Computed values

GeTaVS₆, nanosheet by LDA => ionisation energy 5.83 eV
GeBrI, nanosheet by GGA-PBE (remark: doubtful) => ionisation energy 6.27 eV